First-principles data

We ran rev-vdW-DF2 on the band of the bend of OH bonded to Ga (the higher in wavenumber of 2 such; one mode per cell) at the reacting site before the step O-HfCl3* + H2O → O-HfCl2(OH)* + HCl (earlier: HfCl4 binds at O-H and loses Cl as HCl) on amorphous InGaZnO4 slab bearing 6.9 OH per square nanometer of surface (1.2 nm² cell) (remark: not checked against measurements; one small patch, and a learned potential made the glass; other bonds also changed, which the equation doesn't show) and found that its infrared band strength per cell for out-of-plane polarisation is 13 km/mol. When the band of the rock of CH3 bonded to N (the highest in wavenumber of 3 such; 2 modes per cell) at the reacting site after the step SiMe2(NMe2)2 → SiMe2(NMe2)* + NMe2* on bare (-111) surface of monoclinic HfO2 (1.3 nm² cell) is calculated with PBEsol (remark: not checked against measurements; the product may have lower forms), the infrared band strength per cell for out-of-plane polarisation is 34 km/mol.